{"formula": "3C-SiC", "case": "Si-site Co (Co_Si), spin magnetic moments of 0 and 1 μB in charge states +1 and 0, respectively", "xc": "HISS", "configuration-coordinate difference ΔQ between the q = +1 and q = 0 equilibrium geometries [amu^½ Å]": 0.77, "maximum ionic displacement between the +1 and 0 charge states [Å]": 0.06}
{"formula": "2H-WS2", "sg": "P63/mmc", "case": "W-site Ti (Ti_W), spin magnetic moments of 1 and 0 μB in charge states -1 and -2, respectively", "xc": "HISS", "remark": "an unsure charge correction", "configuration-coordinate difference ΔQ between the q = -1 and q = -2 equilibrium geometries [amu^½ Å]": 0.70, "maximum ionic displacement between the -1 and -2 charge states [Å]": 0.02}
{"formula": "low quartz (SiO2)", "case": "Si-site Al next to a H interstitial defect (Al_Si–H_i), spin magnetic moments of 1 and 0 μB in charge states -1 and -2, respectively", "xc": "DD-r2SCAN", "remark": "one charge is never the lowest (negative U); the pair isn't bound at some charges", "configuration-coordinate difference ΔQ between the q = -1 and q = -2 equilibrium geometries [amu^½ Å]": 4.51, "maximum ionic displacement between the -1 and -2 charge states [Å]": 1.29}
{"formula": "baddeleyite-type HfO2", "case": "Hf-site Sn next to Hf-site Ta (Sn_Hf–Ta_Hf), spin magnetic moments of 1 and 0 μB in charge states 0 and -1, respectively", "xc": "HISS", "remark": "one charge is never the lowest (negative U)", "configuration-coordinate difference ΔQ between the q = 0 and q = -1 equilibrium geometries [amu^½ Å]": 1.96, "maximum ionic displacement between the 0 and -1 charge states [Å]": 0.19}
{"formula": "ZrSiO4", "sg": "I41/amd", "case": "Si monovacancy (V_Si), N↑ − N↓ equivalent to 1 μB at q = -1 and 0 μB at q = -2, higher-lying local minimum at q = -2", "xc": "DD-r2SCAN", "remark": "one charge is never the lowest (negative U)", "configuration-coordinate difference ΔQ between the q = -1 and q = -2 equilibrium geometries [amu^½ Å]": 6.25, "maximum ionic displacement between the -1 and -2 charge states [Å]": 0.75}
{"formula": "m-ZrO2", "case": "O-site C (C_O), 3-fold Zr-coordinated O site, mean distance 2.09 Å, total magnetic moment 0 μB for q = +4 and 1 μB for q = +3", "xc": "DD-r2SCAN", "remark": "it has rearranged away from the named sites", "configuration-coordinate difference ΔQ between the q = +4 and q = +3 equilibrium geometries [amu^½ Å]": 2.30, "maximum ionic displacement between the +4 and +3 charge states [Å]": 0.20}
{"formula": "α-Al2O3", "sg": "R-3c", "case": "C on Al's site next to a vacancy of O, net spin 0 μB at charge +3 and 1 μB at charge +2, in a metastable form at charge +2", "xc": "HSE06", "remark": "it has rearranged away from the named sites; one charge is never the lowest (negative U); an unsure charge correction", "configuration-coordinate difference ΔQ between the q = +3 and q = +2 equilibrium geometries [amu^½ Å]": 1.89, "maximum ionic displacement between the +3 and +2 charge states [Å]": 0.23}
{"formula": "interstitial H atom close to the interface of amorphous Al2O3 with single-layer MoS2", "case": "0.3 Å into monolayer MoS2 from interface 2, bonded to 1 O in charge state +1 and to 1 S in charge state -1", "xc": "HSE06+D3(BJ)", "remark": "one site in one model; a metastable level; this method missed its lab check; includes rebonding", "configuration-coordinate difference ΔQ between the 0 and -1 charge states [amu^½ Å]": 3.9}